First-principles data

Mg-substituted 4H-SiC (P63mc, dopant concentration 7.6×10²⁰ cm⁻³, 1.56% of C positions), supercell with periodic neutral dopants, hexagonal site, 4 nearest-neighbour Si, lattice vectors of the undoped host (r2SCAN), site symmetry m, scalar-relativistic (no SOC) / r2SCAN (remark: not checked against measurements; another form is close in energy, and other methods may prefer it; other states lie between the host-like edges) / calculated gap between the doped cell's filled and empty bands (at the sampled k-points): 0.523 eV
bulk GaSb (F-43m) in which 3.12% of the gallium sites are occupied by yttrium (impurity density 5.5×10²⁰ cm⁻³), neutral dopants in periodic images, cell of undoped host at r2SCAN+rVV10, 3m, no SOC / TASK on r2SCAN geometries (remark: not checked against measurements; another form is close in energy, and other methods may prefer it; other states lie between the host-like edges) / calculated gap between the doped cell's filled and empty bands (at the sampled k-points): 0.837 eV
3C-SiC (F-43m) with Pb on 1.56% of the C sites (7.6×10²⁰ cm⁻³), periodic array of neutral dopants, at the undoped r2SCAN lattice, no spin-orbit coupling / HSE06 on r2SCAN geometries (remark: not checked against measurements; other states lie between the host-like edges) / calculated gap between the doped cell's filled and empty bands (at the sampled k-points): 0.713 eV